| crystal | space group | system | method | remark | density of states within about 0.2 eV of the Fermi level [states/eV per atom] | mean Fermi velocity [10⁵ m/s] | spin polarisation near the Fermi level [%] | largest spin moment on one atom [μB] | energy relative to the unstrained cell [meV/atom] | mean in-plane stress, positive in tension [GPa] | lab value |
|---|---|---|---|---|---|---|---|---|---|---|---|
| Mn3Ge | I4/mmm | +0.5% biaxial strain in the (100) plane | DFT-r2SCAN | not the ground state | 0.641 | 3.508 | -29.44 | 3.478 | 42.64 | -6.681 | unstrained Mn3Ge (D0_22, I4/mmm): ordered moment 1.9 μB (for Mn, 298 K, composition Mn3.4Ge, site II) |